First-principles data

Calculations on a surface O atom (bonded to H and 2 Hf; donating an H bond to O; 0.2 Å above the adsorbate-free surface's top heavy atom) beside reacted EtOH (split into C2H5O (on Hf) and H (on O)) on bare amorphous HfO2 (coverage 0.84 per nm²) with r2SCAN on r2SCAN+rVV10 geometries (remark: one small patch, and a learned potential made the glass; other products may be lower) yield a net Bader charge of the oxygen atom in the ground state of -1.36 e and a final-state Bader charge of O, including the core-hole charge of -0.82 e.

Calculations on a surface O atom (bonded to Si, and to Zr of the adsorbate; 0.4 Å below the adsorbate-free surface's top heavy atom) beside the adsorbed product of the step O-Zr(NEtMe)3* + O3 → O-Zr(NEtMe)2(NMeCHMe-OOOH)* (earlier: Zr(NEtMe)4 binds at O-H and loses NEtMe as HNEtMe) on α-cristobalite SiO2(101) slab with single (Q3) silanols at a coverage of 4.9 nm⁻² (adsorption density 0.61 nm⁻²) with r2SCAN on r2SCAN+rVV10 geometries (remark: the product may have lower forms) yield a net Bader charge of the oxygen atom in the ground state of -1.50 e and a final-state Bader charge of O, including the core-hole charge of -0.86 e.

Calculations on a surface O atom (bonded to 3 Cu, and to Hf of the adsorbate; 0.1 Å above the adsorbate-free surface's top heavy atom) beside reacted Hf(MeCp)2Me(OMe) (split into C13H17HfO (on O) and CH3 (on Cu)) on Cu2O(111) (clean surface) (adsorption density 0.81 nm⁻²) with r2SCAN on r2SCAN+rVV10 geometries (remark: another termination may be more stable; the surface is metastable, as it has a lower form; includes a rearrangement of the slab; other products may be lower) yield a net Bader charge of the oxygen atom in the ground state of -1.19 e and a final-state Bader charge of O, including the core-hole charge of -0.78 e.

With r2SCAN on r2SCAN+rVV10 geometries, we obtain for a surface O atom (bonded to H and Zr; accepting an H bond from O; 0.3 Å above the adsorbate-free surface's top heavy atom) beside intact adsorbed H2O on hydroxylated monoclinic ZrO2(-111), with 4.5 bridging OH per nm² (coverage 0.75 per nm²) (remark: a bond of the surface opens) a net Bader charge of the oxygen atom in the ground state of -1.29 e and a final-state Bader charge of O, including the core-hole charge of -0.80 e.

With r²SCAN, we obtain for a complex of Hf on the Al site and La on the Al site in alpha-Al2O3 in R-3c, No. 167 (charge +1, atom: O with 3 Al at 1.85 to 2.03 Å and 1 Hf at 2.01 Å, 2.0 Å from the defect) a net Bader charge on O in the ground state of -1.55 e and a Δq_Bader(O) relative to the pristine bulk of 0.12 e.

Calculations on Cu on the La site in hexagonal La2O3 in P-3m1, No. 164 (charge -2, atom: O with 3 La at 2.30 to 2.33 Å, 2.5 Å from the defect) with r²SCAN yield a net Bader charge on O in the ground state of -1.34 e and a Δq_Bader(O) relative to the pristine bulk of 0.03 e.

With r2SCAN on r2SCAN+rVV10 geometries, we obtain for an O atom (bonded to H and Si, and to Si of the surface) of intact adsorbed SiMe3(OH) on clean NiSi(010) slab (Miller indices referred to the Pnma cell with b shortest) (adsorption density 0.89 nm⁻²) (remark: the thin slab distorts; the surface is metastable, as it has a lower form) a net Bader charge of the oxygen atom in the ground state of -1.59 e, a final-state Bader charge of O, including the core-hole charge of -1.01 e and a Bader electrons gained by the adsorbate upon core-hole creation (overestimates the charge transfer) of 0.46.

Calculations on a surface O atom (bonded to Ti; accepting an H bond from N, accepting an H bond from O; 0.3 Å below the adsorbate-free surface's top heavy atom) beside reacted Zr(NMe2)4 (turned into C8H26N4Zr (with H2 from the slab, on O)) on TiO2(001) (anatase, hydroxylated, terminal OH at 4.7 nm⁻²) (adsorption density 0.78 nm⁻²) with r2SCAN on r2SCAN+rVV10 geometries (remark: the real surface's full reconstruction is left out; other products may be lower) yield a net Bader charge of the oxygen atom in the ground state of -1.05 e and a final-state Bader charge of O, including the core-hole charge of -0.66 e.